Computed values

According to EAM (force field), W3Pt (Pm-3m) has an atomic volume of 17.3 Å^3/atom. According to Stillinger-Weber (force field), ordered Cd₀.₅Zn₀.₅S (P3m1) (P3m1-type order, 12% pairs of dissimilar atoms) has an atomic volume of 22.1 Å^3/atom.